compound & space group & functional & result \\
\hline
lutetium(III) selenide & C2/c, No. 15 & r²SCAN & minimum nearest-neighbour distance for Lu 2.760 Å \\
Nb6PdRh & Pm-3 & TPSS & density of states within about 0.4 eV of the Fermi energy 1.000 states/eV per atom \\